Calculated properties

Ba6Pd5O15 [C2] / r2SCAN meta-GGA / shortest Pd–O distance: 1.95 Å / shortest Ba–O distance: 2.54 Å